Computed values

Calculations on Ca4FeNi2C5 (C2/m) with DFT (PBEsol) (remark: not the ground state) yield a smallest first-neighbour distance of calcium of 2.516 Å and a distance from calcium to the furthest atom in its first coordination sphere of 3.156 Å. Calculations on CaRu2S5O (Cm) with DFT (r2SCAN) yield a smallest first-neighbour distance of calcium of 2.227 Å and a distance from calcium to the furthest atom in its first coordination sphere of 2.227 Å.